* Ti2Ir2SiGe (Pmn21): v2-sregTM density of states within about 0.4 eV of the Fermi energy 0.651 states/eV per atom
* LaLuK2F8 (#123), 2:2 superlattice: HSE06 E_onset (α = 10 μm⁻¹) 9.675 eV, R at 589 nm 3.994 %, real refractive index (589 nm) 1.500, extinction coefficient k at 589 nm 0.000, real refractive index (193 nm) 1.587, extinction coefficient k at 193 nm 0.000
* Mg4ZnSiAl4 (#51), 2:2 superlattice: MS0 V/N 18.2 A^3/atom
* ordered IrCoSi0.5Ge0.5 (#129), 2:2 superlattice: PBEsol R at 589 nm 47.27 %, real refractive index (589 nm) 3.350, extinction coefficient k at 589 nm 2.548, real refractive index (193 nm) 2.197, extinction coefficient k at 193 nm 2.094
* ordered Sc2ZnSe0.5S0.5 (#12), 2:2 superlattice: PBEsol enthalpy of formation -1.09 eV atom⁻¹
* TiNbBi (#129): MS-PBEl (remark: doubtful: the average over energy may be far from the value at the Fermi level itself, and can even change the other way) density of states within about 0.4 eV of the Fermi energy 0.671 states/eV per atom
* ZnCd5Se2Te4 (#156): PET-OMat-S+D3(BJ) (machine-learned potential) single-crystal elastic constant C44 11.22 GPa, largest normal-mode wavenumber at the simulation cell's Brillouin-zone center 211.0 1/cm, VRH Poisson's ratio 0.361, polycrystalline P-wave velocity 3.283 km s⁻¹, shear sound speed (polycrystalline) 1.530 km s⁻¹, Debye temperature derived from elastic moduli 162.3 K
* VZnAl2 (#119): r2SCAN density 4.990 g cm⁻³, mean nearest-neighbour distance 2.592 Å, lattice parameter a 3.666 Å, c-axis lattice parameter 8.434 Å, Al–neighbour distance averaged over the 12 closest atoms 2.726 Å
* Fe6AlCd (#200), 1:1 superlattice: r2SCAN computed E_g 0.00 eV
* Ti2RhAu3 (P4mm): r2SCAN V/N 16.2 A^3/atom
* CoTeS (Pmn21): PBEsol enthalpy of formation -0.32 eV atom⁻¹
* ordered Hf0.5Ti0.5S2 (#164), 1:1 superlattice: PET-MAD-S 1.6+D3(BJ) (machine-learned potential) V/N 20.7 A^3/atom
* Ni2B (#140): LDA density of states within about 0.4 eV of the Fermi energy 0.639 states/eV per atom
* ordered CaGe0.5Si0.5N2 (#82): HSE06 lattice parameter a 5.314 Å, c-axis lattice parameter 7.113 Å, density 3.918 g cm⁻³, mean nearest-neighbour distance 1.933 Å, Ca–neighbour distance averaged over the 4 closest atoms 2.422 Å
* CuBS2 (I-42d): evGW0@PBEsol median of the optical transition energies 6.639 eV
* ZnCN2 (#166): PET-MAD-S 1.6 (machine-learned potential) enthalpy of formation -0.17 eV atom⁻¹